Simulation summary

According to r²SCAN+rVV10, Pd4Cu5 [I4/mmm] has a volume per atom of 13 Å³/atom.